Calculated properties

PBE0 run on polar orthorhombic HfO2 (space group Pca21, orthorhombic), aluminum–lanthanum defect pair (Al(Hf)–La(Hf)) (remark: the host may rearrange around Al_Hf–La_Hf(+1); the host may rearrange around La_Hf(+1)) finished: binding energy of the complex (energy cost of separating the pair) for (Al(Hf)-La(Hf))^{•} from Al(Hf)^{×} + La(Hf)^{•} = 1.44 eV